{"formula": "Al1 Sc1", "sg": "#221", "case": "freestanding 0.78-nm-diameter nanowire oriented along the [110] direction, 12 atoms per repeat, as Al6Sc6", "xc": "RPBE on rescaled r²SCAN geometries", "remark": "not checked against measurements", "per-atom excess energy E_exc vs. bulk (0 K) [eV/atom]": 0.860, "surface excess energy based on nominal area at 0 K [J/m^2]": 1.38}
{"formula": "As1 Nb1", "sg": "#109", "case": "freestanding 1.65-nm-diameter nanowire oriented along the [100] direction, 42 atoms per repeat, as Nb21As21", "xc": "DFT (r2SCAN)", "remark": "not checked against measurements; partly reconstructed from the ideal cut; magnetic here, unlike the bulk, perhaps spuriously", "per-atom excess energy E_exc vs. bulk (0 K) [eV/atom]": 0.523, "surface excess energy based on nominal area at 0 K [J/m^2]": 1.95}
{"formula": "Ta2Si", "sg": "I4/mcm", "case": "free-standing 1.16 nm thick (110) film, 11 atomic layers, both faces Ta-terminated and cut 0.75 Å above the next Si layer", "xc": "RPBE on rescaled r²SCAN geometries", "remark": "not checked against measurements", "excess energy with respect to bulk at 0 K with diamond-cubic silicon as the reference for surplus atoms [eV/atom]": 0.313, "surface energy per nominal area at 0 K (excess atoms referenced to diamond-cubic Si) [J/m^2]": 1.79}
{"formula": "Ir1 Si1", "sg": "#62", "case": "substrate-free layer, 1.66 nm thick, parallel to the (101) plane, 24 atomic layers, both faces Ir-terminated and cut 0.21 Å above the next Si layer", "xc": "DFT (r2SCAN)", "remark": "not checked against measurements; magnetic here, unlike the bulk, perhaps spuriously", "per-atom excess energy E_exc vs. bulk (0 K) [eV/atom]": 0.255, "surface excess energy based on nominal area at 0 K [J/m^2]": 2.40}
{"formula": "Al1 Os1", "sg": "#221", "case": "substrate-free layer, 0.45 nm thick, parallel to the (100) plane, 3 atomic layers, both faces Al-terminated", "xc": "RPBE on rescaled r²SCAN geometries", "remark": "not checked against measurements; the relaxation wasn't fully converged", "energy ΔE above the bulk crystal at T = 0 K with Al metal as the reservoir for atoms in excess of stoichiometry [eV/atom]": 0.391, "excess energy per unit nominal surface area at 0 K with metallic aluminum as the reference for surplus atoms [J/m^2]": 1.02}
{"formula": "Pd2Al3", "sg": "P-3m1", "case": "free-standing 0.49 nm diameter [2-1-10] nanowire, 5 atoms per repeat, as Al3Pd2", "xc": "RPBE on rescaled r²SCAN geometries", "remark": "not checked against measurements; partly reconstructed from the ideal cut", "per-atom excess energy E_exc vs. bulk (0 K) [eV/atom]": 1.152, "surface excess energy based on nominal area at 0 K [J/m^2]": 1.38}
{"formula": "Mo3 Si1", "sg": "#223", "case": "freestanding 0.64-nm-diameter nanowire oriented along the [110] direction, 15 atoms per repeat, as Mo11Si4", "xc": "DFT (r2SCAN)", "remark": "not checked against measurements; magnetic here, unlike the bulk, perhaps spuriously", "excess energy with respect to bulk at 0 K with diamond-cubic silicon as the reference for surplus atoms [eV/atom]": 1.716, "surface energy per nominal area at 0 K (excess atoms referenced to diamond-cubic Si) [J/m^2]": 2.99}
{"formula": "HfSi2", "sg": "Cmcm", "case": "free-standing 0.82 nm diameter [001] nanowire, 12 atoms per repeat, as Hf4Si8", "xc": "RPBE on rescaled r²SCAN geometries", "remark": "not checked against measurements", "per-atom excess energy E_exc vs. bulk (0 K) [eV/atom]": 0.897, "surface excess energy based on nominal area at 0 K [J/m^2]": 1.80}
{"formula": "C1 Ta1", "sg": "#225", "case": "substrate-free layer, 0.39 nm thick, parallel to the (111) plane, 3 atomic layers, both faces Ta-terminated", "xc": "RPBE on rescaled r²SCAN geometries", "remark": "not checked against measurements", "energy ΔE above the bulk crystal at T = 0 K with Ta metal as the reservoir for atoms in excess of stoichiometry [eV/atom]": 0.719, "excess energy per unit nominal surface area at 0 K with metallic tantalum as the reference for surplus atoms [J/m^2]": 1.97}
{"formula": "Ni", "sg": "#225", "case": "substrate-free layer, 0.69 nm thick, parallel to the (100) plane, 4 atomic layers", "xc": "DFT-PBEsol", "remark": "not checked against measurements", "per-atom excess energy E_exc vs. bulk (0 K) [eV/atom]": 0.491, "surface excess energy based on nominal area at 0 K [J/m^2]": 2.63}
{"formula": "N1 Ta1", "sg": "#225", "case": "substrate-free layer, 0.22 nm thick, parallel to the (100) plane, 1 atomic layer", "xc": "DFT (r2SCAN)", "remark": "not checked against measurements; magnetic here, unlike the bulk, perhaps spuriously", "per-atom excess energy E_exc vs. bulk (0 K) [eV/atom]": 0.959, "surface excess energy based on nominal area at 0 K [J/m^2]": 1.59}
{"formula": "Al3Hf", "sg": "I4/mmm", "case": "free-standing 0.45 nm thick (101) film, D022 structure, 5 atomic layers, both faces Al-terminated and cut 0.90 Å above the next Al layer", "xc": "DFT (r2SCAN)", "remark": "not checked against measurements", "energy ΔE above the bulk crystal at T = 0 K with Al metal as the reservoir for atoms in excess of stoichiometry [eV/atom]": 0.778, "excess energy per unit nominal surface area at 0 K with metallic aluminum as the reference for surplus atoms [J/m^2]": 1.64}
{"formula": "W", "sg": "#229", "case": "substrate-free layer, 4.94 nm thick, parallel to the (110) plane, 22 atomic layers", "xc": "RPBE on rescaled r²SCAN geometries", "remark": "not checked against measurements", "per-atom excess energy E_exc vs. bulk (0 K) [eV/atom]": 0.128, "surface excess energy based on nominal area at 0 K [J/m^2]": 3.11}
{"formula": "Al2 Pt1", "sg": "#225", "case": "freestanding 1.15-nm-diameter nanowire oriented along the [100] direction, 36 atoms per repeat, as Al24Pt12", "xc": "DFT (r2SCAN)", "remark": "not checked against measurements; partly reconstructed from the ideal cut", "per-atom excess energy E_exc vs. bulk (0 K) [eV/atom]": 0.618, "surface excess energy based on nominal area at 0 K [J/m^2]": 1.67}
{"formula": "Si1 Ti1", "sg": "#62", "case": "freestanding 1.02-nm-diameter nanowire oriented along the [010] direction, 20 atoms per repeat, as Ti10Si10", "xc": "DFT (r2SCAN)", "remark": "not checked against measurements; magnetic here, unlike the bulk, perhaps spuriously", "per-atom excess energy E_exc vs. bulk (0 K) [eV/atom]": 0.888, "surface excess energy based on nominal area at 0 K [J/m^2]": 2.45}
{"formula": "Pd1 Si1", "sg": "#62", "case": "substrate-free layer, 0.56 nm thick, parallel to the (100) plane, 8 atomic layers, both faces Si-terminated and cut 0.97 Å above the next Pd layer", "xc": "PBEsol on rescaled r²SCAN geometries", "remark": "not checked against measurements", "per-atom excess energy E_exc vs. bulk (0 K) [eV/atom]": 0.580, "surface excess energy based on nominal area at 0 K [J/m^2]": 1.78}
{"formula": "Al1 Rh1", "sg": "#221", "case": "substrate-free layer, 5.05 nm thick, parallel to the (110) plane, 24 atomic layers", "xc": "RPBE on rescaled r²SCAN geometries", "remark": "not checked against measurements", "per-atom excess energy E_exc vs. bulk (0 K) [eV/atom]": 0.053, "surface excess energy based on nominal area at 0 K [J/m^2]": 1.59}
{"formula": "Al3 Pt2", "sg": "#164", "case": "substrate-free layer, 1.17 nm thick, parallel to the (10-10) plane, 10 atomic layers, both faces Al-terminated", "xc": "PBEsol on rescaled r²SCAN geometries", "remark": "not checked against measurements", "energy ΔE above the bulk crystal at T = 0 K with Al metal as the reservoir for atoms in excess of stoichiometry [eV/atom]": 0.242, "excess energy per unit nominal surface area at 0 K with metallic aluminum as the reference for surplus atoms [J/m^2]": 1.42}
{"formula": "Al1 Mo3", "sg": "#223", "case": "substrate-free layer, 1.18 nm thick, parallel to the (100) plane, 9 atomic layers, both faces Al/Mo-terminated", "xc": "PBEsol on rescaled r²SCAN geometries", "remark": "not checked against measurements", "energy ΔE above the bulk crystal at T = 0 K with Al metal as the reservoir for atoms in excess of stoichiometry [eV/atom]": 0.450, "excess energy per unit nominal surface area at 0 K with metallic aluminum as the reference for surplus atoms [J/m^2]": 2.83}
{"formula": "Al1 Ni1", "sg": "#221", "case": "substrate-free layer, 5.06 nm thick, parallel to the (110) plane, 25 atomic layers", "xc": "PBEsol on rescaled r²SCAN geometries", "remark": "not checked against measurements", "per-atom excess energy E_exc vs. bulk (0 K) [eV/atom]": 0.052, "surface excess energy based on nominal area at 0 K [J/m^2]": 1.81}
{"formula": "W2N", "sg": "I41/amd", "case": "free-standing 0.75 nm thick (101) film, 12 atomic layers, both faces W-terminated and cut 0.94 Å above the next N/W layer", "xc": "PBEsol on rescaled r²SCAN geometries", "remark": "not checked against measurements", "per-atom excess energy E_exc vs. bulk (0 K) [eV/atom]": 0.669, "surface excess energy based on nominal area at 0 K [J/m^2]": 3.38}
{"formula": "Al2 Au1", "sg": "#225", "case": "substrate-free layer, 1.49 nm thick, parallel to the (110) plane, 7 atomic layers", "xc": "DFT (r2SCAN)", "remark": "not checked against measurements", "per-atom excess energy E_exc vs. bulk (0 K) [eV/atom]": 0.203, "surface excess energy based on nominal area at 0 K [J/m^2]": 1.34}
{"formula": "Ti", "sg": "#194", "case": "substrate-free layer, 2.9 nm thick, parallel to the (10-11) plane, 26 atomic layers, both faces Ti-terminated and cut 0.37 Å above the next layer", "xc": "DFT (r2SCAN)", "remark": "not checked against measurements; magnetic here, unlike the bulk, perhaps spuriously", "per-atom excess energy E_exc vs. bulk (0 K) [eV/atom]": 0.146, "surface excess energy based on nominal area at 0 K [J/m^2]": 1.96}
{"formula": "Al1 Cu3", "sg": "#59", "case": "freestanding 0.98-nm-diameter nanowire oriented along the [001] direction, with the a axis shorter than b, 28 atoms per repeat, as Al7Cu21", "xc": "PBEsol on rescaled r²SCAN geometries", "remark": "not checked against measurements", "per-atom excess energy E_exc vs. bulk (0 K) [eV/atom]": 0.589, "surface excess energy based on nominal area at 0 K [J/m^2]": 1.93}